DFT results

Ca2MgNi4Sb3 [P-4m2], In_{Mg}, 1 in every 4 substituted by r²SCAN -> density of states within about 0.4 eV of the Fermi level 0.548 states/eV per atom
TaSi2 [P3212], Bi substituting for Si, 1 in 18 by GGA-PBEsol -> density of states within about 0.4 eV of the Fermi level 0.310 states/eV per atom